crystal & space group & system & functional & result \\
\hline
thortveitite-type Mg2As2O7 & C2/m & - & HSE06@PBE & computed energy band gap 5.1 eV \\
HfO2 & P42/nmc & +4.5% biaxial strain in the (001) plane, other dimensions held & r2SCAN & m$_e$* 0.74 mₑ \\